Simulation summary

Ga2AlPAs2(010) surface (space group Imm2), 12.0 Å thin film / LDA / conduction band minimum below the vacuum level: 4.26 eV